First-principles data

[r2SCAN] monoclinic Al8 Cr4 La1 (space group C2/m), Cd-on-Al substitution (Cd_Al) (14-fold site), 1 of 16 replaced (remark: doubtful): DOS within ~0.4 eV of EF = 0.508 states/eV per atom, spin polarization P close to the Fermi level = -0.16 %, net spin magnetic moment per cell = 0.162 μ_B, largest on-site spin moment = 2.864 μ_B
[r2SCAN+rVV10] orthorhombic Ni1 Pd1 V2 (space group Cmmm): DOS within ~0.4 eV of EF = 0.886 states/eV per atom
[optB86b-vdW] LuAgSn (space group P-62m), Au substituting for Ag, 16.7% Au: DOS within ~0.4 eV of EF = 0.201 states/eV per atom
[r2SCAN] monoclinic As4 Bi1 P1 Y6 (space group C2/m): DOS within ~0.4 eV of EF = 0.104 states/eV per atom, E_mix (ref. Y6As5Bi and Y6P5Bi, both C2/m) = 0.768 meV per atom